| Compound | Symmetry | System | Theory | Defect formation energy E^f for a mid-gap Fermi level [eV] |
|---|---|---|---|---|
| monoclinic Cu2CdGeTeS3 | #8 | indium replacing cadmium, in the growth that favours it most | r²SCAN with HSE06 band edges | 0.36 |